Within scalar-relativistic CCSD(T), the Ga–Nb pair (neutral atoms, isolated) (lowest electronic state obtained, classical binary collision, repulsive part of the potential only, energy in the centre-of-mass frame) (remark: not checked against measurements; less sure, as one determinant describes the pair poorly) is found to have a σm at 100 eV of 4.26 Å², a σm at 300 eV of 2.62 Å² and a σm at 1000 eV of 1.43 Å².

Within scalar-relativistic CCSD(T), the S–Tl pair (neutral atoms, isolated) (lowest electronic state obtained, classical binary collision, repulsive part of the potential only, energy in the centre-of-mass frame) (remark: not checked against measurements) is found to have a σm at 100 eV of 4.35 Å², a σm at 300 eV of 2.70 Å² and a σm at 1000 eV of 1.47 Å².

Within scalar-relativistic ωB97M-V, the Sn–Lu pair (neutral atoms, isolated) (lowest electronic state obtained, classical binary collision, repulsive part of the potential only, energy in the centre-of-mass frame) (remark: not checked against measurements) is found to have a σm at 100 eV of 5.52 Å², a σm at 300 eV of 3.52 Å², a σm at 1000 eV of 2.01 Å² and a σm at 3000 eV of 1.13 Å².

Within scalar-relativistic Hartree-Fock, an isolated pair of neutral Ga and Ba atoms (lowest electronic state found, classical scattering by the repulsive part of the potential, by centre-of-mass energy) (remark: not checked against measurements) is found to have a σm at 100 eV of 5.06 Å², a σm at 300 eV of 3.05 Å², a σm at 1000 eV of 1.68 Å² and a σm at 3000 eV of 0.884 Å².

Within scalar-relativistic r²SCAN, the B–Ar pair (neutral atoms, isolated) (lowest electronic state obtained, classical binary collision, repulsive part of the potential only, energy in the centre-of-mass frame) (remark: not checked against measurements) is found to have a σm at 100 eV of 2.07 Å², a σm at 300 eV of 1.02 Å², a σm at 1000 eV of 0.393 Å² and a σm at 3000 eV of 0.144 Å².

the Sr–Pd pair (neutral atoms, isolated) (lowest electronic state obtained, classical binary collision, repulsive part of the potential only, energy in the centre-of-mass frame) was studied in scalar-relativistic ωB97M-V (remark: not checked against measurements), where its σm at 100 eV equals 4.64 Å², its σm at 300 eV equals 3.04 Å², its σm at 1000 eV equals 1.75 Å² and its σm at 3000 eV equals 0.914 Å².

Within scalar-relativistic PBE0, the B–Fe pair (neutral atoms, isolated) (lowest electronic state obtained, classical binary collision, repulsive part of the potential only, energy in the centre-of-mass frame) (remark: not checked against measurements) is found to have a σm at 100 eV of 1.72 Å², a σm at 300 eV of 0.980 Å², a σm at 1000 eV of 0.430 Å² and a σm at 3000 eV of 0.174 Å².

Within scalar-relativistic ωB97M-V, an isolated pair of neutral Cr and Mo atoms (lowest electronic state found, classical scattering by the repulsive part of the potential, by centre-of-mass energy) (remark: not checked against measurements) is found to have a σm at 100 eV of 3.48 Å², a σm at 300 eV of 2.31 Å², a σm at 1000 eV of 1.34 Å² and a σm at 3000 eV of 0.692 Å².